Simulation summary

Formula	System	Method	Remark	¹¹⁵In NMR quadrupolar coupling parameter C_Q [MHz]
amorphous In-Ga-O with In:Ga = 1:1	In atom (bonded to 6 O at 2.10 to 2.24 Å), pristine, quenched model 6	r2SCAN with semicore states	such values missed their lab check, which had only other elements; a learned potential made the glass	101